Computed values

When the (10-14) surface of rhombohedral NaAsF6 in R-3 (ending in F over F) is calculated with DFT (r2SCAN), the surface energy is 0.24 J/m2.
When Mg on Ga's site in SrGa2Ge2O8 in P21/c (site 4e at 0.43 0.08 0.73, in the growth that favours it most) is calculated with r²SCAN with HSE06 band edges, the formation energy with Fermi level in mid gap is 1.43 eV.
We ran DFT (r2SCAN) on a neutral tin vacancy in L12 Ni₃Sn in Pm3̄m (under tin-rich conditions) and found that its unrelaxed formation energy is 3.49 eV.
When a Ba₆Si₂O(001) slab in P2₁/c (terminated by 2 Ba, with Ba beneath, from the bulk band edges) is calculated with hybrid DFT (HSE06), the electron affinity is 2.07 eV.
When an arsenic dopant on a zirconium site in ordered Hf₀.₅Zr₀.₅O₂ in Cmmm (defect formation energy minimized over growth conditions) is calculated with r²SCAN with HSE06 band edges, the formation energy with Fermi level at valence band top (charge +1) is -1.40 eV, the formation energy with Fermi level at valence band top (charge 0) is 1.80 eV and the formation energy with Fermi level at valence band top (charge -1) is 3.98 eV.
We ran r²SCAN+rVV10 with HSE06 band edges on a gallium vacancy in Mg₂Ga₂SeS₄ in P3̄m1 (remark: further charges may be stable) and found that its transition level above valence band (-2/-3) is 0.92 eV and its transition level below conduction band (-2/-3) is 0.42 eV.
When a Sr₅Si₂N₆(110) slab in C2/c (N-terminated, with Sr beneath) is calculated with DFT (r2SCAN), the outer atoms move out from slab middle (N) is -0.33 Å.
We ran DFT (r2SCAN) on a skutterudite cobalt triphosphide(211) slab (P-terminated, with P and P beneath) and found that its work function is 5.18 eV.